BiIn<sub>5</sub>Mg<sub>6</sub> (space group Immm); DFT-r2SCAN; Drude plasma frequency 7.51 eV; Fermi-surface rms average of v<sub>F</sub> 11.7 ×10⁵ m/s; interconnect figure of merit ρλ 10.7 ×10⁻¹⁶ Ω m²; minimum unscreened plasma frequency 6.93 eV; maximum Drude plasma frequency 7.96 eV; electrical resistivity times electron mean free path (ρ·λ) for transport along the best axis 9.70 ×10⁻¹⁶ Ω m²
AuCo<sub>2</sub>Sc<sub>4</sub> (space group R-3m); DFT-r2SCAN; worst-axis resistivity scaling figure of merit ρ<sub>0</sub> × λ 25.3 ×10⁻¹⁶ Ω m²
Hf<sub>5</sub>O<sub>2</sub>N<sub>5</sub> (space group Cm); DFT-r2SCAN; Drude plasma frequency 2.87 eV; Fermi-surface rms average of v<sub>F</sub> 6.63 ×10⁵ m/s; interconnect figure of merit ρλ 40.4 ×10⁻¹⁶ Ω m²; minimum unscreened plasma frequency 1.58 eV; maximum Drude plasma frequency 4.24 eV; electrical resistivity times electron mean free path (ρ·λ) for transport along the best axis 19.2 ×10⁻¹⁶ Ω m²
CuRh<sub>2</sub>Ta (space group Fm-3m); DFT-r2SCAN; Drude plasma frequency 3.52 eV; Fermi-surface rms average of v<sub>F</sub> 5.25 ×10⁵ m/s; interconnect figure of merit ρλ 23.0 ×10⁻¹⁶ Ω m²